Simulation summary

1. Ti vacancy in a stack of amorphous HfO2 between TiN(001) electrodes with 5.2 more O per nm², in the electrode, 4.3 Å from interface 1, coordinated by 6 N, 8.6×10¹³ cm⁻²: PBEsol (remark: one site in one model; only its sign was checked against measurements) electron Schottky barrier shift (positive if the effective work function rises) 0.06 eV